Simulation summary

When Ir2Si on Si(001), with segregated Al is calculated with r2SCAN with HSE06 band edges (remark: this method failed its lab check), the n-SBH is 0.70 eV and the p-SBH is 0.42 eV.
We ran r2SCAN+rVV10 with HSE06 band edges on Im-3m Ta(110)/F-43m CdTe(110) (remark: this method failed a lab check: a barrier's change between two metals on one substrate) and found that its n-SBH is -0.27 eV and its p-SBH is 1.56 eV.
When Ti5Si3 on Si(111), with segregated Hf is calculated with r2SCAN with HSE06 band edges (remark: this method failed its lab check), the n-SBH is 0.33 eV and the p-SBH is 0.79 eV.
When a LaC2/6H-SiC(000-1) Schottky contact is calculated with r2SCAN with HSE06 band edges (remark: this method failed its lab check), the n-SBH is 1.96 eV and the p-SBH is 0.95 eV.
When P63/mmc C(0001) on Imma Ca3GeO(110) is calculated with r2SCAN+rVV10 with HSE06 band edges (remark: this method failed a lab check: a barrier's change between two metals on one substrate), the n-SBH is 0.74 eV and the p-SBH is -0.13 eV.
We ran r2SCAN+rVV10 with HSE06 band edges on P6/mmm ScB2(10-11)/Pnma GdGaO3(001) (remark: this method failed a lab check: a barrier's change between two metals on one substrate; 4f levels left out) and found that its n-SBH is 1.80 eV and its p-SBH is 4.02 eV.
When a NbPt2/Si(111) Schottky contact is calculated with r2SCAN with HSE06 band edges (remark: this method failed its lab check), the n-SBH is 0.74 eV and the p-SBH is 0.38 eV.
When a TaSi2/ZnS(110) Schottky contact is calculated with r2SCAN with HSE06 band edges (remark: this method failed a lab check: a barrier's change between two contacts on one III–V crystal; this method failed a lab check: a barrier's change between two nitrides or other such compounds on Si or Ge), the n-SBH is 1.36 eV and the p-SBH is 2.00 eV.